{"formula": "(Mg, W) co-doped layered hexagonal GaN with 12.5% Mg and 4.17% W on the cation sites, layers held flat", "case": "zero external stress, random alloy modelled by one Ga40Mg6W2N48 SQS", "xc": "DFT (r2SCAN)", "remark": "not checked against measurements", "lattice parameter a [Å]": 3.344, "c [Å]": 4.676}
{"formula": "anatase TiO2 co-doped with 1 In on Ti and 1 Cl on O sites per 16 formula units", "case": "lowest-energy config. found, stress = 0, SG Pm, ideal anatase axes a ≤ b", "xc": "DFT (LDA)", "remark": "not checked against measurements", "lattice parameter a [Å]": 3.734, "lattice constant b [Å]": 3.821, "lattice constant c [Å]": 9.581, "cell volume divided by the number of formula units [Å³]": 34.18, "maximum angular distortion of the unit cell from 90° [degrees]": 0.2}
{"formula": "perovskite cell of 8 CaTiO3 units with co-substitution of 2 Ca by Na and 2 Ti by Nb", "case": "single stress-free SQS cell, P1, axes a_pc ≤ b_pc ≤ c_pc", "xc": "DFT (PBEsol)", "remark": "not checked against measurements", "lattice parameter a [Å]": 3.821, "lattice constant b [Å]": 3.826, "lattice constant c [Å]": 3.843, "cell volume divided by the number of formula units [Å³]": 56.17}
{"formula": "polar orthorhombic (Pca21) Hf0.5Zr0.5O2 with Ho on 18.8% of the cation sites and compensating vacancies on 4.69% of the O sites", "case": "zero external stress, random alloy modelled by one Hf13Zr13Ho6O61 SQS", "xc": "DFT (r2SCAN)", "remark": "not checked against measurements; the polar phase is strongly distorted; a more distorted form of the stress-free polar phase is lower", "lattice parameter a [Å]": 5.252, "b [Å]": 5.137, "c [Å]": 5.147}
{"formula": "zinc blende ZnS", "case": "no applied stress or strain", "xc": "r2SCAN+rVV10", "lattice parameter a [Å]": 5.369}
{"formula": "cubic zinc-blende Al0.75Sc0.25N with 2.08% of the cations substituted by Mg and 2.08% by Si", "case": "zero external stress, random alloy modelled by one Al34Sc12SiMgN48 SQS", "xc": "DFT (LDA)", "remark": "not checked against measurements", "lattice parameter a [Å]": 4.460}
{"formula": "layered hexagonal (held flat) AlN with Zn on 16.7% of the cation sites and Ti on 16.7% of the cation sites", "case": "clamped to the wurtzite phase's (0001) plane at +1% biaxial strain, one quasi-random Al32Zn8Ti8N48 cell", "xc": "DFT (r2SCAN)", "remark": "not checked against measurements", "lattice parameter a [Å]": 3.200, "c [Å]": 4.472}
{"formula": "Sr/Sn co-doped rocksalt AlN with 8.33% Sr and 8.33% Sn on the cation sites", "case": "zero external stress, random alloy modelled by one Al40Sr4Sn4N48 SQS", "xc": "DFT (PBEsol)", "remark": "not checked against measurements", "lattice parameter a [Å]": 4.231}
{"formula": "layered hexagonal (held flat) Al0.67Sc0.33N with Ca on 4.17% of the cation sites and Hf on 4.17% of the cation sites", "case": "stress-free, one quasi-random Al28Sc16Hf2Ca2N48 cell", "xc": "r2SCAN+rVV10", "remark": "not checked against measurements", "lattice parameter a [Å]": 3.480, "c [Å]": 4.330}
{"formula": "SiC", "sg": "F-43m", "case": "under a constant hydrostatic pressure of 4 GPa", "xc": "DFT (r2SCAN)", "lattice parameter a [Å]": 4.330, "measured": "SiC (3C, F-43m) at ambient pressure: a = 4.36 Å (300 K)"}
{"formula": "rock salt ZnO with Sn on 2.08% of the cation sites and compensating vacancies on 2.08% of the cation sites", "case": "stress-free, one quasi-random Zn46SnO48 cell", "xc": "r2SCAN+rVV10", "remark": "not checked against measurements", "lattice parameter a [Å]": 4.261}
{"formula": "layered hexagonal (held flat) GaN with Zn on 12.5% of the cation sites and W on 4.17% of the cation sites", "case": "stress-free, one quasi-random Ga40Zn6W2N48 cell", "xc": "DFT (LDA)", "remark": "not checked against measurements", "lattice parameter a [Å]": 3.290, "c [Å]": 4.700}
{"formula": "rock salt Al0.75Sc0.25N with Hf on 4.17% of the cation sites and C on 4.17% of the anion sites", "case": "stress-free, one quasi-random Al34Sc12Hf2C2N46 cell", "xc": "DFT (r2SCAN)", "remark": "not checked against measurements", "lattice parameter a [Å]": 4.213}
{"formula": "Hf0.5Zr0.5O2 (polar orthorhombic, No. 29) doped with Sr and Nb on 6.25% and 12.5% of the cation sites respectively", "case": "zero external stress, random alloy modelled by one Hf13Zr13Nb4Sr2O64 SQS", "xc": "DFT (PBEsol)", "remark": "not checked against measurements", "lattice parameter a [Å]": 5.257, "b [Å]": 5.047, "c [Å]": 5.098}
{"formula": "CaO:Ba (rock salt, 8 Ba_Ca in 16 f.u.)", "case": "single stress-free SQS cell, P1, axes a_pc ≤ b_pc ≤ c_pc", "xc": "DFT (PBEsol)", "remark": "not checked against measurements", "lattice parameter a [Å]": 5.142, "lattice constant b [Å]": 5.144, "lattice constant c [Å]": 5.209, "cell volume divided by the number of formula units [Å³]": 34.44, "maximum angular distortion of the unit cell from 90° [degrees]": 0.8}
{"formula": "perovskite cell of 8 BaTiO3 units with co-substitution of 4 Ba by La and 4 Ti by Al", "case": "stress-free SQS, single configuration, sp. gr. Cc, pseudocubic c ≥ b ≥ a", "xc": "DFT (LDA)", "remark": "not checked against measurements", "lattice parameter a [Å]": 3.846, "lattice constant b [Å]": 3.846, "lattice constant c [Å]": 3.854, "cell volume divided by the number of formula units [Å³]": 57.02, "average inter-octahedral bond angle at the shared anions [degrees]": 175.1}
{"formula": "zb-Zn0.67Mg0.33O:Y with Y on 12.5% of cation sites and compensating cation vacancies on 6.25%", "case": "zero external stress, random alloy modelled by one Zn23Mg16Y6O48 SQS", "xc": "r2SCAN+rVV10", "remark": "not checked against measurements", "lattice parameter a [Å]": 4.582}
{"formula": "h-BN-like ZnS with 8.33% Ca substitution on the cation sublattice, layers constrained to be planar", "case": "zero external stress, random alloy modelled by one Zn44Ca4S48 SQS", "xc": "DFT (PBEsol)", "remark": "not checked against measurements", "lattice parameter a [Å]": 4.003, "c [Å]": 5.685}
{"formula": "(Mg, Ti) co-doped layered hexagonal AlN with 8.33% Mg and 8.33% Ti on the cation sites, layers held flat", "case": "on a wurtzite-phase (0001) template at -1% epitaxial strain, single quasirandom Al40Mg4Ti4N48 supercell", "xc": "DFT (PBEsol)", "remark": "not checked against measurements", "lattice parameter a [Å]": 3.124, "c [Å]": 4.451}
{"formula": "ZrO2 (polar orthorhombic, No. 29) doped with Ge and Ti on 6.25% and 6.25% of the cation sites respectively", "case": "zero external stress, random alloy modelled by one Zr28Ge2Ti2O64 SQS", "xc": "r2SCAN+rVV10", "remark": "not checked against measurements; the polar phase is strongly distorted", "lattice parameter a [Å]": 5.315, "b [Å]": 5.026, "c [Å]": 5.065}
{"formula": "(Zn, Si) co-doped layered hexagonal Al0.67Sc0.33N with 8.33% Zn and 8.33% Si on the cation sites, layers held flat", "case": "zero external stress, random alloy modelled by one Al24Sc16Si4Zn4N48 SQS", "xc": "DFT (LDA)", "remark": "not checked against measurements", "lattice parameter a [Å]": 3.405, "c [Å]": 4.247}
{"formula": "w-GaN with 8.33% P on the anion sublattice", "case": "relaxed lattice, Ga48P4N44 simulation cell", "xc": "DFT (r2SCAN)", "remark": "not checked against measurements", "lattice parameter a [Å]": 3.239, "c [Å]": 5.277}
{"formula": "cubic zinc-blende AlN with 25% of the cations substituted by Ca and 25% by Sn", "case": "zero external stress, random alloy modelled by one Al24Ca12Sn12N48 SQS", "xc": "DFT (r2SCAN)", "remark": "not checked against measurements", "lattice parameter a [Å]": 4.727}
{"formula": "ZrO2 (polar orthorhombic, No. 29) doped with Ge and Ce on 6.25% and 6.25% of the cation sites respectively", "case": "zero external stress, random alloy modelled by one Zr28Ge2Ce2O64 SQS", "xc": "hybrid DFT (HSE06)", "remark": "not checked against measurements; the polar phase is strongly distorted", "lattice parameter a [Å]": 5.320, "b [Å]": 5.073, "c [Å]": 5.088}